Computed values

PBEsol + Boltzmann transport with a constant relaxation time predicts that cubic GaRhLi2 (space group F-43m, #216) (r2SCAN-optimized geometry) (remark: the same calculation in r2SCAN missed its lab check on Hall coefficients for a constant mean free path; the mean Hall coefficient's sign depends on the scattering that is assumed) has a normal Hall coefficient at 295 K (low field, negative for n-type conduction) of 0.183 ×10⁻¹⁰ m³/C.
r2SCAN predicts that a N interstitial defect (N_i) in cubic carbon (space group Fd-3m, #227) (charge state +1) has an on-site force constant of N along the softest direction of 10.1 eV/Å², a N self-force constant in the principal direction of intermediate stiffness of 63.0 eV/Å² and an on-site IFC of N (stiffest axis) of 110 eV/Å².
LAK ΔSCF on r²SCAN geometries gives a Zn atom (with a share of the trapped electrons; neighbours O at 2.05, 2.16, 2.17 and 2.24 Å; nearest metal Ga at 2.58 Å; 1.93 Å from the defect) at an O vacancy (charge 0; the missing O was bonded to 2 Ga and 1 Zn; nearest metals Ga at 1.3 Å, Zn at 1.9 Å, Ga at 2.5 Å, Ga at 3.1 Å and Zn at 3.4 Å) in amorphous InGaZnO4 (remark: not checked against measurements; a learned potential made the glass) a Zn 2p XPS binding energy shift vs. the mean over Zn atoms in the defect-free film of -0.49 eV.
PBEsol predicts that a Ru-vacancy complex (V_Ti–Ru_Ti) in alpha-titanium (most stable configuration on the diffusion path) (remark: a rival form or path lies close; this method missed its lab check) has a lowest principal elastic dipole moment (positive sign: defect expands the lattice) of -18.1 eV, an intermediate principal elastic dipole component (sign convention: positive = expansive) of -12.6 eV and a largest principal value of the elastic dipole tensor (positive for lattice expansion) of 1.3 eV.
r²SCAN-D4//ωB97X-D3(BJ) gives gaseous IrF3(NH2)⁺ (triplet, cation of: amidotrifluoroiridium) (remark: a ground state's spin is unsure) a singlet–triplet splitting ΔE_ST (singlet minus triplet, no ZPE) of 0.37 eV.
HSE06 on r²SCAN geometries predicts that a Zn atom (neighbours O at 1.95, 2.01, 2.04 and 2.05 Å; nearest metal Zn at 2.78 Å; 2.26 Å from the defect) at an O vacancy holding one H (charge 0; as H on metal; the missing O was bonded to 1 In and 2 Zn; nearest metals In at 1.7 Å, Zn at 2.2 Å, Zn at 2.5 Å, Zn at 2.6 Å and Zn at 3.1 Å) in In-Zn-O in the amorphous phase (In:Zn at. ratio 1:5) (remark: not checked against measurements; a learned potential made the glass; the isotropic part lacks core polarization; this form is never the stable one in HSE06) has an A_iso(⁶⁷Zn) of -3.5 MHz, a smallest-magnitude principal value of the ⁶⁷Zn hyperfine tensor of -3.3 MHz, a ⁶⁷Zn hyperfine coupling A_yy (intermediate-magnitude principal value) of -3.5 MHz and a largest-magnitude principal component of the zinc-67 hyperfine interaction of -3.8 MHz.
r²SCAN+rVV10//rev-vdW-DF2 gives the bond scission of adsorbed Ru(OH)F4 that gives RuOF4* and H* on ruthenium (0001) (remark: this method puts whole depositions too far uphill) a reaction energy at infinite separation of the adsorbed species of -0.13 eV.
r²SCAN+SOC predicts that CuSe (space group Cmcm) (r2SCAN structure, axes a < b < c) has a ρ₀λ product along a (constant mean free path approximation) of 16.3 ×10⁻¹⁶ Ω m², a resistivity–mean free path product for transport along b, constant-λ approximation of 18.5 ×10⁻¹⁶ Ω m², a ρλ along the c axis at constant λ of 135 ×10⁻¹⁶ Ω m² and a ρ·λ (constant-MFP model, with ρ taken as 3/Tr σ) of 24.4 ×10⁻¹⁶ Ω m².
ωB97M-V without VV10//ωB97X-D3(BJ) gives gaseous NiCpH (name: (cyclopentadienyl)hydridonickel) a μ of 1.97 D.
ωB97M-V//r²SCAN+rVV10 predicts that the reaction O-H* + Hf(NMe2)4 → O-Hf(NMe2)3* + HNMe2 (Hf(NMe2)4 = tetrakis(dimethylamido)hafnium) at a full inhibitor layer of acetylacetone (enol) (bound by Hacac + OH* → C5H7O2* + H2O; 3.3 per nm²), less one molecule per cell, on a-HfO2 slab with 6.7 surface OH per nm² (1.19 nm² periodic slab model) (remark: not checked against measurements; a surface atom is drawn up, over an unknown barrier; an unconfirmed saddle; one patch of a glass that a learned potential made) has an E_TS relative to the separated reactants of 0.70 eV, a reaction barrier from the adsorbed state of 1.56 eV and a ΔE_TS, inhibited minus uninhibited surface, each at its best site of 2.83 eV.
HSE06-D3(BJ)//r²SCAN+rVV10 with a CCSD(T) cluster correction gives the etch step (*O)2(*SiH)SiF + HF(g) + H2O(g) → (*O)(*SiH)SiF2 + *OH + H2O(g) (HF breaking the Si-O back bond, with H2O as the proton's relay; O inserted in two of its back bonds) on (2×1)-reconstructed Si(100) surface with each dimer atom capped by a single H (lateral cell size: 1.18 nm²) (remark: not checked against measurements) a total binding energy of the two coadsorbed reactants relative to the free molecules and surface (negative if bound) of -0.71 eV, a ΣE(isolated products) − ΣE(isolated reactants) of -0.41 eV, an energy of the adsorbed products relative to the separated reactants of -0.69 eV and a desorption energy of the gas-phase product of 0.28 eV.
rev-vdW-DF2 gives HCl* → Cl* + H* on Mo(110) (remark: not checked against measurements) a reaction energy at infinite separation of the adsorbed species of -2.49 eV.